When La2Cu2GeGa [P-6m2] is calculated with PET-OMat-S (machine-learned potential), the lowest optical-branch frequency at the BZ center (negative for an imaginary mode) is 62.03 1/cm.

We ran r²SCAN on Hf2TaAlC4 [Pmmm] and found that its enthalpy of formation is -0.67 eV/atom.

When TiAl3-type NbGa3 is calculated with GGA-PBEsol, the density of states within about 0.4 eV of the Fermi energy is 0.195 states/eV per atom and the largest normal-mode wavenumber at the simulation cell's Brillouin-zone center is 270.6 1/cm.

When Sc3Ir2Zn [P4/mmm, No. 123] is calculated with r²SCAN, the lattice parameter along the a axis is 3.204 Å, the lattice parameter c is 10.03 Å, the theoretical density is 9.427 g/cc and the mean nearest-neighbour distance is 2.792 Å.

When SrIr2In2 [I4/mmm, No. 139] is calculated with HSE, the enthalpy of formation is -0.37 eV/atom.

We ran GGA-PBEsol on TaV2C3 [P4/nmm, No. 129] and found that its lowest optical-branch frequency at the BZ center (negative for an imaginary mode) is 108.7 1/cm.

We ran WC on SrO2 [Immm] and found that its theoretical direct gap E_g,dir is 2.314 eV.

When MgCu2GeTe2Se2 [Fmm2, No. 42] is calculated with HSE, the theoretical electronic band gap is 0.93 eV.